Calculated properties

Crystal & Symmetry & Case & Functional & Specific surface energy [J/m²] \\
\hline
La$_4$O$_2$Si & R$\bar{3}$m, no. 166 & (11$\bar{2}$3) slab & r2SCAN+rVV10 & 0.81 \\